Calculated properties

Fr2AgPuBr6 (space group Fm-3m) by r2SCAN+rVV10 → Ag–Br nearest-neighbor distance 2.81 Å, Pu–Br nearest-neighbor distance 2.85 Å, Fr–Br nearest-neighbor distance 4.00 Å
MnCo (space group Pmm2) by r²SCAN → Co–Co nearest-neighbor distance 2.34 Å, Mn–Co nearest-neighbor distance 2.49 Å, Mn–Mn nearest-neighbor distance 2.50 Å